Relaxed structures from a DFT study of Ti substituting for Al at the coincidence interface of Al3Sc(111) with Ta-terminated WC-type TaN(0001)

They can include metastable forms and reference structures, such as a clean host or a free molecule. Learned potentials proposed many of the starting structures, and made any amorphous part.

A periodic cell (Al53N36Sc18Ta48Ti), relaxed in r2SCAN with the first 36 atoms held:
156
Lattice="8.6688 5.0049 0 -8.6688 5.0049 0 -2.8896 1.6683 25.4146" pbc="T T T"
N -4.333 2.505 21.137
N -1.443 2.498 21.141
N -8.674 5.012 21.141
N -5.771 5.012 21.141
N -2.895 5.012 21.141
N 0.008 5.012 21.141
N 2.885 5.012 21.141
N -7.223 7.51 21.137
N -4.333 7.503 21.141
N -1.443 7.51 21.137
N 1.446 7.503 21.141
N -2.881 10.017 21.141
Ta -5.78 3.341 22.597
Ta -2.886 3.341 22.597
Ta -0.001 3.341 22.597
Ta -10.112 5.842 22.645
Ta -7.223 5.839 22.597
Ta -4.333 5.842 22.645
Ta -1.443 5.839 22.597
Ta 1.446 5.842 22.645
Ta 4.336 5.839 22.597
Ta -5.775 8.346 22.597
Ta -2.89 8.346 22.597
Ta 0.004 8.346 22.597
Al -1.443 2.571 24.921
Al -8.611 4.975 24.921
Al -5.834 4.975 24.921
Al -2.831 4.975 24.921
Al -0.055 4.975 24.921
Al 2.948 4.975 24.921
Al -4.333 7.576 24.921
Al 1.446 7.576 24.921
Al -2.945 9.98 24.921
Sc -4.333 2.505 25.113
Sc -7.223 7.51 25.113
Sc -1.443 7.51 25.113
Sc -7.221 4.172 1.95
Sc 4.338 4.172 1.95
Al -2.905 1.682 1.982
Al 0.022 1.68 1.981
Al -4.332 4.149 1.981
Al 1.448 4.148 1.981
Sc -1.442 4.172 1.954
Al -5.795 6.686 1.98
Al -2.868 6.686 1.981
Al -0.016 6.686 1.982
Al 2.913 6.686 1.982
Al -1.441 9.152 1.982
Sc -4.329 2.506 4.33
Al -1.439 2.507 4.349
Sc 1.451 2.502 4.324
Al -8.657 5 4.349
Al -5.781 5.003 4.347
Al -2.881 5.004 4.349
Al 0.003 5.003 4.349
Al 2.904 5.002 4.349
Al 5.779 5.003 4.349
Al -4.33 7.515 4.346
Sc -1.443 7.505 4.33
Al 1.449 7.514 4.348
Sc -1.439 0.831 6.706
Al -5.77 3.34 6.711
Al -2.888 3.336 6.713
Al 0.012 3.333 6.699
Al 2.901 3.339 6.705
Al -7.216 5.835 6.704
Sc -4.33 5.842 6.702
Al -1.44 5.844 6.712
Sc 1.454 5.842 6.706
Al 4.342 5.837 6.7
Al -2.885 8.338 6.712
Al 0.01 8.343 6.701
Al 0.001 1.646 9.067
Al -2.864 1.657 9.058
Al -4.313 4.21 9.101
Sc -1.401 4.15 9.071
Al 1.469 4.19 9.068
Sc 4.344 4.182 9.094
Al -2.907 6.642 9.1
Al -5.748 6.66 9.069
Al 0.028 6.661 9.059
Al 2.893 6.674 9.052
Al -1.439 9.183 9.053
Sc 1.446 9.171 9.092
Sc 1.454 2.504 11.349
Sc -1.408 7.533 11.354
Sc 4.335 7.471 11.354
Al -1.453 2.546 11.564
Al -8.619 4.999 11.573
Al -5.767 5.002 11.578
Ti -2.86 4.993 11.594
Al -0.038 4.998 11.564
Al 2.924 4.974 11.572
Al 5.756 4.978 11.577
Al -4.321 7.506 11.578
Al 1.462 7.549 11.577
Ta 1.452 5.85 13.831
Ta -1.447 10.839 13.832
Ta -2.886 3.338 13.905
Ta -5.762 3.351 13.906
Ta -0.017 3.351 13.898
Ta -1.44 5.842 13.905
Ta 4.343 5.831 13.916
Ta -7.229 5.852 13.915
Ta -4.357 5.857 13.862
Ta -5.788 8.347 13.915
Ta -2.889 8.327 13.907
Ta 0.016 8.346 13.915
N -4.335 2.507 15.377
N -1.443 2.499 15.362
N -8.672 5.01 15.364
N -5.78 5.012 15.37
N -2.895 5.013 15.361
N 0.008 5.012 15.361
N 2.887 5.012 15.363
N -7.23 7.515 15.373
N -4.336 7.511 15.37
N -1.445 7.513 15.377
N 1.451 7.509 15.36
N -2.884 10.011 15.361
Ta -5.778 3.34 16.8
Ta -2.888 3.341 16.801
Ta 0.001 3.341 16.799
Ta -10.113 5.843 16.792
Ta -7.225 5.844 16.802
Ta -4.333 5.843 16.798
Ta -1.443 5.843 16.801
Ta 1.446 5.843 16.792
Ta 4.336 5.844 16.801
Ta -5.78 8.347 16.801
Ta -2.888 8.346 16.8
Ta 0 8.345 16.8
N -4.334 2.506 18.254
N -1.443 2.503 18.252
N -8.671 5.01 18.252
N -5.777 5.01 18.253
N -2.89 5.01 18.253
N 0.005 5.01 18.252
N 2.888 5.011 18.252
N -7.224 7.512 18.254
N -4.334 7.51 18.253
N -1.444 7.512 18.254
N 1.446 7.508 18.252
N -2.886 10.015 18.253
Ta -5.778 3.34 19.702
Ta -2.888 3.34 19.701
Ta 0.001 3.34 19.701
Ta -10.112 5.843 19.706
Ta -7.223 5.843 19.702
Ta -4.333 5.843 19.707
Ta -1.443 5.843 19.701
Ta 1.446 5.843 19.706
Ta 4.336 5.843 19.702
Ta -5.778 8.345 19.702
Ta -2.888 8.345 19.702
Ta 0.001 8.345 19.702

A periodic cell (Al53N36Sc18Ta48Ti), relaxed in r2SCAN with the first 36 atoms held:
156
Lattice="8.6688 5.0049 0 -8.6688 5.0049 0 -2.8896 1.6683 25.4146" pbc="T T T"
N -4.333 2.505 21.137
N -1.443 2.498 21.141
N -8.674 5.012 21.141
N -5.771 5.012 21.141
N -2.895 5.012 21.141
N 0.008 5.012 21.141
N 2.885 5.012 21.141
N -7.223 7.51 21.137
N -4.333 7.503 21.141
N -1.443 7.51 21.137
N 1.446 7.503 21.141
N -2.881 10.017 21.141
Ta -5.78 3.341 22.597
Ta -2.886 3.341 22.597
Ta -0.001 3.341 22.597
Ta -10.112 5.842 22.645
Ta -7.223 5.839 22.597
Ta -4.333 5.842 22.645
Ta -1.443 5.839 22.597
Ta 1.446 5.842 22.645
Ta 4.336 5.839 22.597
Ta -5.775 8.346 22.597
Ta -2.89 8.346 22.597
Ta 0.004 8.346 22.597
Al -1.443 2.571 24.921
Al -8.611 4.975 24.921
Al -5.834 4.975 24.921
Al -2.831 4.975 24.921
Al -0.055 4.975 24.921
Al 2.948 4.975 24.921
Al -4.333 7.576 24.921
Al 1.446 7.576 24.921
Al -2.945 9.98 24.921
Sc -4.333 2.505 25.113
Sc -7.223 7.51 25.113
Sc -1.443 7.51 25.113
Sc -1.438 4.171 1.948
Al -2.904 1.68 1.981
Al 0.023 1.681 1.982
Al -4.329 4.145 1.979
Al 1.45 4.149 1.982
Sc -7.223 4.172 1.953
Sc 4.337 4.174 1.953
Al -5.798 6.688 1.977
Al -2.863 6.687 1.979
Al -0.013 6.687 1.98
Al 2.912 6.685 1.982
Al -1.441 9.155 1.983
Sc -4.329 2.5 4.329
Al -1.435 2.506 4.344
Sc 1.452 2.502 4.328
Al -5.783 5.001 4.345
Al -2.864 4.996 4.336
Al 0.006 5.002 4.347
Al 5.784 5.006 4.344
Al -4.329 7.52 4.344
Sc -1.437 7.51 4.329
Al 1.451 7.51 4.343
Al -8.649 5.003 4.359
Al 2.906 4.996 4.358
Sc -1.438 0.832 6.703
Al -5.771 3.342 6.708
Al -2.867 3.329 6.711
Al 0.018 3.331 6.709
Sc -4.291 5.821 6.66
Al -1.42 5.835 6.71
Sc 1.457 5.845 6.704
Al 4.342 5.833 6.703
Al -2.883 8.339 6.71
Al 0.016 8.346 6.704
Al 2.903 3.303 6.759
Al -7.182 5.853 6.76
Al -4.324 4.183 9.041
Al -2.89 6.67 9.04
Al -2.841 1.669 9.069
Al 0.058 1.653 9.052
Al 1.492 4.138 9.053
Sc -1.415 4.162 9.095
Sc 4.382 4.212 9.106
Ti -5.689 6.627 9.11
Al 0.027 6.642 9.069
Al 2.89 6.654 9.06
Sc 1.438 9.124 9.105
Al -1.423 9.195 9.062
Sc -4.327 2.5 11.348
Sc -1.435 7.51 11.347
Sc 1.438 2.511 11.395
Al -1.44 2.538 11.573
Al -8.631 4.991 11.586
Al -5.815 5.024 11.558
Al -2.843 4.984 11.573
Al -0.023 4.993 11.572
Al 2.925 4.986 11.586
Al 5.761 4.992 11.584
Al -4.365 7.535 11.556
Al 1.45 7.537 11.584
Ta -10.113 5.843 13.829
Ta -4.332 5.843 13.835
Ta 1.446 5.843 13.829
Ta -5.778 3.35 13.905
Ta -2.888 3.341 13.912
Ta -0.005 3.344 13.921
Ta -7.226 5.843 13.923
Ta -1.444 5.843 13.912
Ta 4.335 5.847 13.915
Ta -5.779 8.348 13.922
Ta -2.896 8.341 13.905
Ta -0.002 8.344 13.914
N -4.335 2.508 15.375
N -1.446 2.501 15.362
N -8.677 5.009 15.362
N -5.774 5.012 15.363
N -2.891 5.01 15.361
N 0.005 5.014 15.363
N 2.886 5.016 15.363
N -7.226 7.513 15.381
N -4.334 7.506 15.363
N -1.446 7.512 15.374
N 1.447 7.509 15.357
N -2.886 10.014 15.357
Ta -5.779 3.34 16.8
Ta -2.89 3.34 16.801
Ta 0.001 3.341 16.803
Ta -10.114 5.843 16.793
Ta -7.224 5.843 16.803
Ta -4.334 5.843 16.793
Ta -1.444 5.844 16.801
Ta 1.445 5.845 16.793
Ta 4.334 5.844 16.801
Ta -5.779 8.346 16.803
Ta -2.889 8.346 16.8
Ta -0.001 8.346 16.801
N -4.334 2.507 18.253
N -1.444 2.503 18.252
N -8.671 5.01 18.252
N -5.776 5.01 18.252
N -2.891 5.01 18.251
N 0.004 5.011 18.252
N 2.888 5.011 18.252
N -7.223 7.511 18.255
N -4.333 7.508 18.252
N -1.444 7.511 18.253
N 1.446 7.509 18.251
N -2.886 10.015 18.251
Ta -5.778 3.34 19.702
Ta -2.889 3.34 19.702
Ta 0.001 3.34 19.703
Ta -10.113 5.843 19.707
Ta -7.223 5.843 19.703
Ta -4.333 5.843 19.707
Ta -1.444 5.843 19.702
Ta 1.446 5.843 19.707
Ta 4.336 5.843 19.702
Ta -5.778 8.345 19.703
Ta -2.888 8.345 19.702
Ta 0.001 8.345 19.702

A periodic cell (Al53N36Sc18Ta48Ti, net moment 2.1 μB), relaxed in r2SCAN with the first 36 atoms held:
156
Lattice="8.6688 5.0049 0 -8.6688 5.0049 0 -2.8896 1.6683 25.4146" pbc="T T T"
N -4.333 2.505 21.137
N -1.443 2.498 21.141
N -8.674 5.012 21.141
N -5.771 5.012 21.141
N -2.895 5.012 21.141
N 0.008 5.012 21.141
N 2.885 5.012 21.141
N -7.223 7.51 21.137
N -4.333 7.503 21.141
N -1.443 7.51 21.137
N 1.446 7.503 21.141
N -2.881 10.017 21.141
Ta -5.78 3.341 22.597
Ta -2.886 3.341 22.597
Ta -0.001 3.341 22.597
Ta -10.112 5.842 22.645
Ta -7.223 5.839 22.597
Ta -4.333 5.842 22.645
Ta -1.443 5.839 22.597
Ta 1.446 5.842 22.645
Ta 4.336 5.839 22.597
Ta -5.775 8.346 22.597
Ta -2.89 8.346 22.597
Ta 0.004 8.346 22.597
Al -1.443 2.571 24.921
Al -8.611 4.975 24.921
Al -5.834 4.975 24.921
Al -2.831 4.975 24.921
Al -0.055 4.975 24.921
Al 2.948 4.975 24.921
Al -4.333 7.576 24.921
Al 1.446 7.576 24.921
Al -2.945 9.98 24.921
Sc -4.333 2.505 25.113
Sc -7.223 7.51 25.113
Sc -1.443 7.51 25.113
Sc -1.444 4.174 1.947
Al -2.911 1.683 1.98
Al 0.017 1.685 1.981
Al -4.336 4.149 1.98
Sc -7.228 4.175 1.952
Al 1.443 4.153 1.982
Sc 4.331 4.177 1.952
Al -5.802 6.69 1.977
Al -2.87 6.69 1.979
Al -0.019 6.691 1.979
Al 2.907 6.689 1.982
Al -1.448 9.158 1.982
Sc -4.34 2.506 4.329
Al -1.448 2.513 4.343
Sc 1.44 2.509 4.323
Al -5.791 5.008 4.344
Al -2.875 5.002 4.336
Al -0.006 5.009 4.346
Al 5.773 5.011 4.344
Al -4.339 7.523 4.343
Sc -1.447 7.516 4.329
Al 1.441 7.517 4.343
Al -8.66 5.008 4.356
Al 2.895 5.003 4.355
Al -2.882 3.338 6.711
Al -0.005 3.343 6.702
Al 2.883 3.324 6.738
Al -5.779 3.351 6.711
Sc -4.31 5.832 6.668
Al -1.436 5.843 6.711
Al 4.331 5.842 6.702
Sc 7.215 5.842 6.701
Al -7.211 5.861 6.739
Sc 1.445 5.856 6.702
Al -2.895 8.342 6.713
Al 0.003 8.352 6.703
Al -2.851 1.675 9.069
Al 0.029 1.665 9.05
Al -4.325 4.201 9.063
Sc -1.431 4.171 9.1
Al 1.467 4.159 9.053
Sc 4.365 4.211 9.103
Al 0.018 6.649 9.069
Ti -5.736 6.656 9.078
Al -2.905 6.663 9.063
Al 2.881 6.665 9.062
Sc 1.432 9.141 9.101
Al -1.436 9.198 9.064
Sc -4.325 2.498 11.352
Sc 1.438 2.512 11.385
Sc -1.431 7.51 11.352
Al -1.442 2.539 11.575
Al -8.63 4.99 11.585
Al -5.805 5.015 11.562
Al -2.844 4.984 11.581
Al -0.024 4.994 11.574
Al 2.927 4.987 11.585
Al 5.76 4.991 11.583
Al -4.351 7.532 11.561
Al 1.451 7.539 11.582
Ta -10.11 5.842 13.829
Ta -4.328 5.84 13.834
Ta 1.449 5.842 13.829
Ta -5.776 3.347 13.906
Ta -2.884 3.339 13.915
Ta -0.001 3.342 13.922
Ta -7.222 5.841 13.922
Ta -1.44 5.841 13.915
Ta 4.337 5.845 13.915
Ta -5.776 8.346 13.921
Ta -2.893 8.341 13.906
Ta 0.001 8.343 13.915
N -4.332 2.506 15.375
N -1.443 2.5 15.363
N -8.674 5.008 15.362
N -5.772 5.01 15.363
N -2.888 5.009 15.361
N 0.007 5.012 15.363
N 2.888 5.014 15.362
N -7.223 7.511 15.38
N -4.331 7.505 15.363
N -1.443 7.51 15.375
N 1.449 7.507 15.358
N -2.883 10.013 15.358
Ta -5.777 3.339 16.8
Ta -2.888 3.339 16.802
Ta 0.003 3.339 16.803
Ta -10.112 5.841 16.793
Ta -7.222 5.842 16.803
Ta -4.332 5.842 16.794
Ta -1.442 5.843 16.802
Ta 1.448 5.843 16.793
Ta 4.337 5.843 16.801
Ta -5.777 8.345 16.803
Ta -2.887 8.345 16.8
Ta 0.002 8.345 16.801
N -4.332 2.506 18.253
N -1.443 2.502 18.252
N -8.67 5.009 18.252
N -5.774 5.009 18.252
N -2.89 5.01 18.252
N 0.005 5.01 18.252
N 2.889 5.01 18.252
N -7.222 7.511 18.255
N -4.332 7.508 18.252
N -1.443 7.511 18.253
N 1.447 7.508 18.251
N -2.885 10.014 18.251
Ta -5.777 3.34 19.702
Ta -2.888 3.34 19.702
Ta 0.002 3.34 19.703
Ta -10.112 5.842 19.707
Ta -7.222 5.842 19.703
Ta -4.333 5.842 19.707
Ta -1.443 5.842 19.702
Ta 1.447 5.842 19.707
Ta 4.336 5.842 19.702
Ta -5.777 8.345 19.703
Ta -2.888 8.345 19.702
Ta 0.002 8.345 19.702

A slab (Al53N36Sc18Ta48Ti), relaxed in r2SCAN with the first 36 atoms held:
156
Lattice="8.6688 5.0049 0 -8.6688 5.0049 0 0 0 36.1" pbc="T T F"
N -0.005 0.007 13.74
N -4.333 2.506 13.737
N -1.443 2.498 13.74
N 1.446 2.506 13.737
N -5.771 5.012 13.74
N -2.895 5.012 13.74
N 0.008 5.012 13.74
N 2.885 5.012 13.74
N 5.788 5.012 13.74
N -4.333 7.503 13.74
N -1.443 7.511 13.737
N 1.446 7.503 13.74
Ta -1.443 0.837 15.244
Ta 1.446 0.835 15.197
Ta -5.78 3.341 15.197
Ta -2.886 3.341 15.197
Ta -0.001 3.341 15.197
Ta 2.894 3.341 15.197
Ta 5.779 3.341 15.197
Ta -4.333 5.842 15.244
Ta -1.443 5.84 15.197
Ta 1.447 5.842 15.244
Ta 4.336 5.84 15.197
Ta 0.004 8.346 15.197
Al -1.443 2.571 17.52
Al 4.336 2.571 17.52
Al -8.611 4.976 17.52
Al -5.834 4.976 17.52
Al -2.831 4.976 17.52
Al -0.055 4.976 17.52
Al 2.948 4.976 17.52
Al 5.724 4.976 17.52
Al 1.446 7.576 17.52
Sc -4.333 2.506 17.713
Sc 1.446 2.506 17.713
Sc -1.443 7.511 17.713
Ti -2.877 6.643 4.438
Ta -1.45 0.839 6.488
Ta -5.782 3.345 6.488
Ta -2.888 3.345 6.471
Ta 0.005 3.345 6.488
Ta 2.894 3.339 6.473
Ta 5.781 3.369 6.532
Ta -7.223 5.837 6.488
Ta -4.361 5.827 6.535
Ta -1.414 5.826 6.537
Ta 1.447 5.838 6.488
Ta 4.342 5.844 6.488
Ta -0.002 8.343 6.472
N 0.001 0.005 7.961
N -4.334 2.506 7.961
N -1.442 2.506 7.96
N 1.445 2.506 7.961
N 4.331 2.51 7.974
N -5.8 4.996 7.984
N -2.888 5.002 7.974
N 0.024 4.995 7.985
N 2.891 5.01 7.961
N 5.781 5.033 7.982
N -1.438 7.515 7.974
N 1.448 7.51 7.961
Ta -1.442 0.84 9.396
Ta 1.444 0.838 9.395
Ta -5.779 3.338 9.395
Ta -2.888 3.341 9.392
Ta 0.002 3.338 9.395
Ta 2.892 3.34 9.392
Ta 5.78 3.343 9.405
Ta -4.335 5.842 9.405
Ta -1.441 5.842 9.405
Ta 1.449 5.843 9.396
Ta 4.335 5.845 9.395
Ta 0.001 8.345 9.392
N 0 0.004 10.849
N -4.333 2.506 10.849
N -1.444 2.505 10.849
N 1.447 2.506 10.849
N 2.89 5.009 10.849
N 1.446 7.51 10.849
N 4.335 2.506 10.853
N -5.779 5.008 10.852
N -2.889 5.008 10.853
N 0.004 5.008 10.853
N 5.782 5.011 10.852
N -1.443 7.512 10.853
Ta -1.443 0.838 12.307
Ta 1.446 0.838 12.301
Ta -5.778 3.34 12.301
Ta -2.888 3.339 12.3
Ta 0.002 3.34 12.301
Ta 2.891 3.34 12.301
Ta 5.781 3.34 12.303
Ta -4.333 5.842 12.308
Ta -1.443 5.843 12.303
Ta 1.446 5.843 12.307
Ta 4.336 5.843 12.301
Ta 0.002 8.345 12.3
Sc -1.442 0.837 19.961
Al -5.795 3.351 20.002
Al -2.869 3.351 20.002
Al -0.015 3.35 20.005
Al 2.909 3.351 20.002
Al 5.764 3.351 20.003
Al -7.222 5.82 20.001
Sc -4.333 5.842 19.967
Al -1.443 5.819 20
Sc 1.447 5.842 19.96
Al 4.336 5.818 19.999
Al 0.021 8.357 20
Sc -7.222 4.178 22.35
Al -2.889 1.673 22.364
Al -0.003 1.671 22.372
Al 2.892 1.673 22.376
Al -4.336 4.184 22.373
Sc -1.448 4.178 22.352
Al 1.447 4.182 22.371
Sc 4.335 4.174 22.351
Al 7.224 4.181 22.366
Al -2.896 6.678 22.376
Al 0.001 6.681 22.364
Al 2.887 6.678 22.366
Sc -4.337 2.507 24.738
Al -1.452 2.506 24.716
Sc 1.438 2.515 24.745
Al 4.332 2.504 24.741
Al -8.656 5.008 24.737
Al -5.775 5.018 24.739
Al -2.892 5.014 24.749
Al 0 5.021 24.717
Al 2.901 5.005 24.738
Al 5.775 5.009 24.721
Sc -1.443 7.521 24.739
Al 1.445 7.52 24.723
Sc 7.213 5.841 27.043
Sc 1.445 5.861 27.045
Al 1.429 0.88 27.137
Al -2.906 3.318 27.113
Al -0.005 3.347 27.103
Al 2.852 3.339 27.142
Al -5.768 3.351 27.127
Sc -4.344 5.855 27.147
Al -1.43 5.88 27.114
Al -2.89 8.339 27.126
Al 4.334 5.885 27.152
Al -0.028 8.335 27.151
Sc 4.33 4.128 29.441
Sc -7.178 4.215 29.441
Sc -1.428 4.174 29.404
Al -0.039 1.698 29.533
Al -4.273 4.001 29.482
Al 1.411 4.205 29.534
Al -2.701 6.723 29.485
Al 5.781 6.648 29.592
Al 0.033 6.701 29.587
Al 2.913 6.655 29.613
Al -1.407 9.183 29.611

A slab (Al53N36Sc18Ta48Ti), relaxed in r2SCAN with the first 36 atoms held:
156
Lattice="8.6688 5.0049 0 -8.6688 5.0049 0 0 0 36.1" pbc="T T F"
N -0.005 0.007 13.74
N -4.333 2.506 13.737
N -1.443 2.498 13.74
N 1.446 2.506 13.737
N -5.771 5.012 13.74
N -2.895 5.012 13.74
N 0.008 5.012 13.74
N 2.885 5.012 13.74
N 5.788 5.012 13.74
N -4.333 7.503 13.74
N -1.443 7.511 13.737
N 1.446 7.503 13.74
Ta -1.443 0.837 15.244
Ta 1.446 0.835 15.197
Ta -5.78 3.341 15.197
Ta -2.886 3.341 15.197
Ta -0.001 3.341 15.197
Ta 2.894 3.341 15.197
Ta 5.779 3.341 15.197
Ta -4.333 5.842 15.244
Ta -1.443 5.84 15.197
Ta 1.447 5.842 15.244
Ta 4.336 5.84 15.197
Ta 0.004 8.346 15.197
Al -1.443 2.571 17.52
Al 4.336 2.571 17.52
Al -8.611 4.976 17.52
Al -5.834 4.976 17.52
Al -2.831 4.976 17.52
Al -0.055 4.976 17.52
Al 2.948 4.976 17.52
Al 5.724 4.976 17.52
Al 1.446 7.576 17.52
Sc -4.333 2.506 17.713
Sc 1.446 2.506 17.713
Sc -1.443 7.511 17.713
Ta -1.444 0.838 6.499
Ta 1.446 0.838 6.499
Ta -5.778 3.34 6.499
Ta -2.888 3.34 6.499
Ta 0.001 3.34 6.499
Ta 2.891 3.34 6.499
Ta 5.78 3.34 6.499
Ta -4.333 5.843 6.499
Ta -1.444 5.843 6.499
Ta 1.446 5.843 6.499
Ta 4.336 5.843 6.499
Ta 0.001 8.345 6.499
N 0.001 0.004 7.973
N -4.333 2.506 7.973
N -1.443 2.506 7.973
N 1.446 2.506 7.973
N 4.336 2.506 7.973
N -5.778 5.009 7.973
N -2.888 5.009 7.973
N 0.001 5.009 7.973
N 2.891 5.009 7.973
N 5.781 5.009 7.973
N -1.443 7.511 7.973
N 1.446 7.511 7.973
Ta -1.443 0.838 9.396
Ta 1.446 0.838 9.396
Ta -5.778 3.34 9.396
Ta -2.888 3.34 9.396
Ta 0.001 3.34 9.396
Ta 2.891 3.34 9.396
Ta 5.781 3.34 9.396
Ta -4.333 5.843 9.396
Ta -1.443 5.843 9.396
Ta 1.446 5.843 9.396
Ta 4.336 5.843 9.396
Ta 0.001 8.345 9.396
N 0 0.004 10.851
N -4.333 2.506 10.851
N -1.443 2.505 10.851
N 1.446 2.506 10.851
N 4.336 2.505 10.851
N -5.777 5.009 10.851
N -2.889 5.009 10.852
N 0.002 5.009 10.851
N 2.89 5.009 10.852
N 5.782 5.009 10.851
N -1.443 7.511 10.851
N 1.446 7.51 10.851
Ta -1.443 0.838 12.307
Ta 1.446 0.838 12.301
Ta -5.778 3.34 12.302
Ta -2.888 3.34 12.302
Ta 0.002 3.34 12.302
Ta 2.891 3.34 12.302
Ta 5.781 3.34 12.302
Ta -4.333 5.843 12.307
Ta -1.443 5.843 12.301
Ta 1.446 5.843 12.307
Ta 4.336 5.843 12.301
Ta 0.001 8.345 12.301
Sc -1.445 0.84 19.965
Al -5.795 3.349 20.002
Al -2.872 3.353 20.002
Al -0.019 3.352 20
Al 2.91 3.355 20.001
Al 5.765 3.352 20.002
Al -7.225 5.817 19.999
Sc -4.334 5.843 19.963
Al -1.445 5.821 20.001
Sc 1.444 5.843 19.965
Al 4.336 5.822 20.002
Al 0.017 8.356 20.003
Sc 4.337 4.18 22.35
Al -2.882 1.677 22.374
Al -0.011 1.673 22.373
Sc -7.227 4.171 22.351
Al -4.335 4.181 22.37
Sc -1.45 4.179 22.351
Al 1.44 4.185 22.372
Al 7.223 4.177 22.362
Al -5.772 6.675 22.364
Al -2.893 6.678 22.371
Al 0.002 6.67 22.374
Al 2.888 6.679 22.364
Al 0.001 0.01 24.725
Sc -4.339 2.51 24.739
Sc 1.468 2.496 24.713
Al 4.342 2.508 24.736
Al -5.775 5.006 24.735
Al -2.888 5.01 24.741
Al 2.889 5.009 24.725
Al 5.786 5.02 24.717
Sc -1.446 7.519 24.739
Al 1.44 7.506 24.718
Al -1.424 2.535 24.784
Al -0.012 4.979 24.783
Al 1.419 0.89 27.113
Al -5.74 3.342 27.125
Al 2.837 3.344 27.113
Sc -4.34 5.849 27.086
Al -1.429 5.834 27.149
Sc 7.2 5.808 27.067
Sc 1.469 5.886 27.066
Al 4.333 5.881 27.124
Al -2.868 8.315 27.125
Al -0.031 8.331 27.127
Al -2.87 3.338 27.151
Ti 0.008 3.342 27.197
Sc 4.351 4.192 29.41
Sc 1.444 9.164 29.411
Al 0.032 1.662 29.508
Sc -1.49 4.205 29.538
Al 1.476 4.159 29.508
Al -2.923 1.701 29.599
Al 2.83 1.711 29.558
Al -4.367 4.129 29.576
Al -2.858 6.736 29.574
Al -0.038 6.698 29.592
Al 2.908 6.68 29.585
Al -1.434 9.168 29.582
